Computed values

## free-standing (011) slab of polar orthorhombic (Pca21) Hf$_{0.5}$Zr$_{0.5}$O$_2$ with 8 cation layers, polar axis [001], Hf planes alternating with Zr planes, adsorbed F⁻ (positive face) and F on O sites (negative face), each at a coverage of 2 per 37 Å²
r2SCAN+rVV10 results
remark: not checked against measurements; it may have no barrier to the lower form; only metastable
vacuum level at the polarization's positive face minus that at its negative face: 0.22 eV

## free-standing (101) slab of polar orthorhombic (Pca21) HfO$_2$ with 8 cation layers, polar axis [001], H$_2$O-covered surfaces (4 H$_2$O/36 Å² each)
PBEsol on r2SCAN+rVV10 geometries results
remark: not checked against measurements; it may have no barrier to the lower form; some molecules are loosely bound and turn easily; sensitive to the arrangement of H; only metastable
vacuum level at the polarization's positive face minus that at its negative face: -1.16 eV